First-principles data

| compound | space group | theory | result |
|---|---|---|---|
| MgZnSi2P4 | I-4 | PBEsol | orientationally averaged effective hole mass (harmonic average) 0.304 mₑ; G_VRH 41.75 GPa; E_Hill 107.5 GPa; maximum zone-centre phonon frequency ω_max of the modelled cell 477.9 1/cm; MgSiP2–ZnSiP2 mixing energy (I-42d endmembers as reference) 17.15 meV per atom; isotropic Poisson ratio (VRH) 0.287 |
| tetragonal Hg4CdS3Se2 | I4mm | r2SCAN | computed VBM–CBM gap 0.00 eV |